Simulation summary

| compound | space group | system | functional | remark | result |
|---|---|---|---|---|---|
| amorphous In-Ga-O with In:Ga = 2:1 | - | O atom (bonded to 2 In and 1 Ga; 2.72 Å from the defect) at an O vacancy holding one H (charge +1; as H on metal; the missing O was bonded to 2 In and 2 Ga; nearest metals In at 1.9 Å, Ga at 2.0 Å, In at 2.1 Å, Ga at 2.9 Å and Ga at 3.6 Å) | HSE06 on r²SCAN geometries | such values missed their lab check; a learned potential made the glass; includes a lasting rearrangement of the glass | ¹⁷O quadrupolar coupling constant C_Q 5.15 MHz |
| rhombohedral LaAlO3 | R-3c, no. 167 | interstitial vanadium diffusion, path: the lowest for long-range travel along one line, charge +2 | DFT-HSE06 | rough, as the host's stress is far from linear; a rival form or path lies close; not checked against measurements | volume of migration, defined as +∂Em/∂p 1.8 Å^3 |
| reaction Ti(cyclo[CCHCHCHCH])(CH3)2(Cp)* → Ti(CH3)2(Cp)* + cyclo[CCHCHCHCH]* on Si/Ti-terminated C54-TiSi2(131) (axes a < b < c) | - | - | r²SCAN+rVV10//rev-vdW-DF2 | this method puts whole depositions too far uphill; an adsorbate's ring lies on the surface, and has nearly left its metal | reaction energy relative to isolated adsorbed species, without coadsorbate interactions -2.14 eV |
| GaN (P63mc) at a doping level of 1.2×10²¹ cm⁻³ (2.78% substitution of Ga by Hf) | - | neutral dopants in a periodic supercell, undoped r2SCAN lattice parameters, without SOC | TASK on r²SCAN geometries | the same calculation in HSE06 missed its lab check | absorption-edge blueshift of the pristine host in the rigid-band approximation (RBA) at equivalent electron doping 1.516 eV; rigid-band conductivity effective mass of the pure host at the same free-electron density 0.445 m_e; unscreened Drude plasma frequency of the pure host with equivalent rigid-band electron doping 1.95 eV |
| amorphous InGaZnO4 with 6.9 OH per nm² | - | band of the antisymmetric deformation of SiH3 bonded to O (mixed with the bend of OH bonded to Ga and In; the higher in wavenumber of 2 such; one mode per cell) at the reacting site after the step O-H* + SiH3(NiPr2) → O-SiH3* + HNiPr2, 1.2 nm² cell | DFT-PBEsol | not checked against measurements; one small patch, and a learned potential made the glass; the product may have lower forms | out-of-plane IR intensity per cell 1.1 km/mol |
| tetragonal SrTiO3 | I4/mcm | Zn on Ti's site, charge -1, spin 1/2, about C1 symmetry, nucleus: Zn with 6 O at 2.04 to 2.15 Å, part of the defect, 2.15 Å from the atom with the most spin | r²SCAN on HSE06 geometries | this charge is never the stable one; some of the distortion may be the host's own; the isotropic part lacks core polarization | ⁶⁷Zn Fermi contact parameter a -11.8 MHz; axial hyperfine parameter b(⁶⁷Zn) (where A∥ = a + 2b) 4.24 MHz |
| bare Pd(111) | - | In atom (in CH3In; bonded to C, and to 3 Pd of the surface) of reacted InMe3 (split into CH3In (on Pd) and 2 × CH3 (on Pd)), coverage 0.95 per nm² | r²SCAN ΔSCF on r²SCAN+rVV10 geometries | its lab check passed, but had no case like this; its calibration, in a metal, may not carry over; other products may be lower | In 3d5/2 core-level binding energy (CLBE, Fermi-level reference, aligned to one measured peak) 443.81 eV |
| AlN | - | substitutional manganese on the aluminum site, overall spin moment 2 μB when the defect charge is +2, 3 μB when it is +1 | DFT-HSE06 | such energies were too low in their lab check | vertical emission energy for recombination of a conduction band electron with the defect in charge state +2 3.98 eV; vertical excitation energy from the VBM to the defect level, initial charge state +2 1.61 eV |
| ferroelectric o-phase (Pca21) Hf0.5Zr0.5O2 (001) layer between two grounded Ti-terminated TiN (111) contacts | - | 8 cation planes thick, ordered alloy, rock-salt TiN strained to fit the film, abrupt single-domain model, polarization counted from cubic fluorite, with Sc in place of all the outermost cations and 1/2 O removed for each outermost cation at its top interface, polarized toward the top interface, at the interface that the polarization points away from | r²SCAN+rVV10 | not checked against measurements; the film became distorted at an interface | height of the first electrode layer above the film's outermost cations 2.77 Å; electrode rumpling (first atomic layer) 0.16 Å; areal charge density σ of the nearer electrode half from Bader analysis 6.09 e/nm²; average Bader charge of the film's outermost O atoms -1.40 e; maximum height of the film's O atoms above its outermost cation plane 1.66 Å |
| reactant complex of the gas-phase ligand exchange Cu(acac)2 + SiH2I2 → Cu(acac)I + SiH2IOC(CH3)(CHC(CH3)(O)) | - | doublet; acac: acetylacetonate | ωB97X-D3(BJ) | - | S − S(separated reactants) at 298 K and 1 bar -162.3 J/(mol K); net Hirshfeld charge on the first reactant moiety -0.01 e; spin density summed over the first reactant's atoms 1.00 |
| fluorinated m-ZrO2(-111), F areal density 18.0 × 10¹⁴ cm⁻² | - | reaction ZrH3* + F* → Zr vacancy + ZrH3F(g) at a top Zr atom (originally bonded to 6 F; already out on the surface, 6.4 Å from its lattice site), after surface restructuring, in a cell of 1.33 nm² | rev-vdW-DF2//r²SCAN+rVV10 | not checked against measurements; includes a rearrangement of the surface; the surface has many rebuilt forms, and lower ones may exist; the surface is metastable, as it has a lower form | etch product desorption energy 3.36 eV |
| alpha-Ga2O3 | - | substitutional arsenic on the oxygen site, 1E20 defects/cm3 of charge +5, As shifted off its lattice site (interstitial-like, adjacent vacancy), no phonon scattering by carriers, single-mode RTA, 300 K | HSE06 (partly with r²SCAN force constants) + T-matrix and Boltzmann transport | the same calculation in r2SCAN missed its lab check on dopants that give free carriers; the defect's scattering is probably a little low; rough, as a distortion around the defect is nearly unstable | frequency below which phonons contribute 50% of κL 2.8 THz; phonon mean free path (MFP) at which cumulative κ reaches 50% of the total 17 nm |
| interstitial H near the interface of HfO2/SiO2 on Si(110) | - | 0.1 Å into the Si from interface 1, the upper (110) face of Si against SiO2, bonded to 1 O at charge +1, bonded to 1 Si at charge -1 | DFT-r2SCAN | one site in one model; shallow levels aren't counted; its depth differs with its charge | equilibrium charge state at EF = E_VBM of Si 1 e; most stable charge state for a Fermi level at the Si conduction-band edge -1 e |
| m-HfO2 | - | substitutional sulfur on the oxygen site paired with substitutional sulfur on the oxygen site, charge +1, spin 1/2, on the O site with 3 Hf at a mean 2.08 Å and the O site with 3 Hf at a mean 2.08 Å, about C1 symmetry, nucleus: Hf with 6 O at 2.04 to 2.26 Å and 1 S at 2.60 Å, 2.6 Å from the atom with the most spin | r²SCAN on HSE06 geometries | this charge is never the stable one | atomic spin population (Voronoi partitioning) -0.002 electrons |
| 4H-SiC | - | substitutional magnesium on the silicon site paired with substitutional beryllium on the silicon site, 4H polytype, charge 0, spin 1, on the hexagonal site of Si and the hexagonal site of Si, about C1 symmetry, nucleus: C with 4 Si at 1.88 to 1.90 Å, 2.91 Å from the atom with the most spin | PBEsol on HSE06 geometries | may be spin-contaminated | A_iso(¹³C) 4.74 MHz; ¹³C anisotropic hyperfine parameter b (A∥ = a + 2b) 4.79 MHz; atomic spin population (Voronoi partitioning) 0.093 electrons |
| gas-phase dissociation Ru(CO)4(py) → Ru(CO)3(py) + CO | - | py: pyridine | PBE0-D3(BJ)//ωB97X-D3(BJ) | not checked against measurements | bond cleavage energy at 0 K 1.25 eV |
| monoclinic (P21/c) Hf0.5Zr0.5O2 with Tm on 12.5% of the cation sites and compensating vacancies on 3.12% of the O sites | - | stress-free, one quasi-random Hf14Zr14Tm4O62 cell | DFT (LDA) | not checked against measurements | shortest cell edge in the pseudocubic setting 5.112 Å; middle pseudocubic lattice parameter 5.164 Å; long-axis lattice parameter of the pseudocubic cell 5.258 Å |
| bixbyite-structure In2O3(111) fluorinated to 3.4 F per nm² | - | ligand transfer F* + In(CH3)3 → CH3* + InF(CH3)2, which hands CH3 to a top In atom (originally bonded to 3 O and 3 F), in-plane supercell area: 1.78 nm2 | r²SCAN+rVV10 | - | r(C-In) at the TS, bond formed 2.88 Å; r(In-F) at the TS, bond formed 2.43 Å; r(In-C) at the TS, bond broken 2.22 Å; length of the shortest of 3 scissile F-In bonds in the transition-state geometry 2.21 Å; F–In separation at the saddle point (longest of 3 bonds broken in the reaction) 2.73 Å; lower bound for the TS imaginary mode (magnitude) 92 cm⁻¹ |
| Ge | - | interstitial fluorine paired with the vacancy, at the measured lattice, charge -1, spin 1, about Cs symmetry, nucleus: Ge with 3 Ge at 2.45 to 2.50 Å and 1 F at 2.74 Å, with the most spin, mean of 2 alike | DFT-HSE06 | the ground state is unsure; probably depends on the cell's size; the isotropic part lacks core polarization | principal HFCC A(⁷³Ge), smallest in magnitude -113 MHz; germanium-73 hyperfine tensor eigenvalue with the middle absolute value -113 MHz; largest-magnitude principal value of the ⁷³Ge hyperfine tensor -135 MHz |
| regular O site near the amorphous SiO2/β-Ga2O3(-201) interface | - | 1.4 Å into the amorphous SiO2 from interface 1, total charge +1, reaction: among the atoms of O-H, a step that breaks Ga-O and O-H and forms O-H | DFT-r2SCAN | one path at one site in one model; the products have a lower arrangement; not checked against measurements | reaction energy (negative = exothermic) 0.56 eV |
| Br loss from SiBr3Cl* to give SiBr2Cl* and Br* on the Si-terminated (210) facet of HfSi (axis convention b < c < a) | - | - | RPBE//rev-vdW-DF2 | not checked against measurements | reaction energy relative to isolated adsorbed species, without coadsorbate interactions -2.09 eV |
| reactant complex of the gas-phase ligand exchange SiH2(CH2CH3)(N(CH3)2) + Zn(C2H5)2 → SiH(CH2CH3)2(N(CH3)2) + ZnH(C2H5) | - | S = 0 | r²SCAN-D4//ωB97X-D3(BJ) | not checked against measurements | enthalpy minus the summed enthalpies of the isolated reactants, all at 298 K -29.4 kJ mol⁻¹ |
| decomposition of WOCl4* to WOCl3* + Cl* over silicon-terminated tetragonal WSi2(112) with preadsorbed hydrogen (7.2 atoms/nm²) | - | periodic surface cell of 1.24 square nanometres | r²SCAN+rVV10//rev-vdW-DF2 | the same calculation in rev-vdW-DF2 missed its lab check on clean surfaces' barriers; the layer rearranges into a higher form than its reference, and a lower one may exist; DFT didn't follow the whole path | activation barrier relative to the adsorbed reactant 0.74 eV |
| hydroxylated hexagonal La2O3(0001), with 10.0 OH per nm² | - | reaction O-H* + O-AlEt2* → (O)2AlEt* + C2H6 (later ligand exchange; following O-H* + AlEt3 → O-AlEt2* + C2H6; the grafted Al is bonded to one O and one OH of the surface), 1.20 nm² cell | r²SCAN+rVV10 | may be largely strain; other bonds change too | ZPE contribution to the reaction energy, taken to the separated products 0.01 eV |